DFT results

When the reaction O(surface) + 2 HF(g) → 2 F(surface) + H2O(g) on reorganized amorphous SiO2 surface with F after removal of 2.8 O/nm² and addition of 2 F in place of each (1.45 nm² cell) is calculated with r²SCAN+rVV10 (remark: not checked against measurements; one patch of a glass that a learned potential made), the average ΔE of reaction over the coverage range from zero to the present coverage is -1.11 eV and the average reaction energy from 2.1 per nm² to this coverage is -1.01 eV.
When the reaction HBr(g) → HBr(surface, split or whole) on initially bare Si(100), with buckled dimers (p(2×2)), after adsorbing 5.1 HBr per nm² (1.18 nm² cell) is calculated with RPBE//r²SCAN+rVV10 (remark: r2SCAN+rVV10 missed its lab check on metals; a rebuilt layer, which a real surface needn't reach), the average ΔE of reaction over the coverage range from zero to the present coverage is -1.68 eV and the average reaction energy from 3.4 per nm² to this coverage is -0.15 eV.
We ran r²SCAN+rVV10 on the reaction HCl(g) → HCl(surface, split or whole) on hydroxylated monoclinic HfO2(-111) with 2.3 terminal and 2.3 bridging OH per nm², after adsorption of 6.1 HCl per nm² (1.31 nm² cell) (remark: not checked against measurements) and found that its average ΔE of reaction over the coverage range from zero to the present coverage is -1.35 eV and its average reaction energy from 4.6 per nm² to this coverage is -0.47 eV.
When the reaction O(g) → O(surface) on Al(100) surface carrying 6.3 adsorbed oxygen atoms per nm², with no termination before adsorption (1.27 nm² cell) is calculated with rev-vdW-DF2//r²SCAN+rVV10 (remark: r2SCAN+rVV10 missed its lab check; a rebuilt layer, which a real surface needn't reach), the average ΔE of reaction over the coverage range from zero to the present coverage is -7.80 eV.
When the reaction 1/2 H2(g) → H(surface) on initially bare Cu(100), after adsorbing 23.7 H per nm² (1.01 nm² cell) is calculated with rev-vdW-DF2//r²SCAN+rVV10 (remark: r2SCAN+rVV10 missed its lab check; a rebuilt layer, which a real surface needn't reach), the average ΔE of reaction over the coverage range from zero to the present coverage is 0.05 eV and the average reaction energy from 15.8 per nm² to this coverage is 0.26 eV.
When the reaction N(surface) + 3 HBr(g) → 3 Br(surface) + NH3(g) on initially bare AlN(10-10) after substitution of 1.1 N per nm², each by 3 Br (0.93 nm² cell) is calculated with rev-vdW-DF2//r²SCAN+rVV10 (remark: not checked against measurements), the average ΔE of reaction over the coverage range from zero to the present coverage is -4.74 eV.
When the reaction OH(surface) + 1/2 Cl2(g) → Cl(surface) + 1/2 O2(g) + 1/2 H2(g) on Si0.5Ge0.5(100), with OH on each dimer's Si and H on its Ge, on alternate sides of the row, after replacing 3.3 OH per nm² by Cl (1.23 nm² cell) is calculated with RPBE//r²SCAN+rVV10 (remark: r2SCAN+rVV10 missed its lab check on metals; one random arrangement of the alloy), the average ΔE of reaction over the coverage range from zero to the present coverage is 1.22 eV.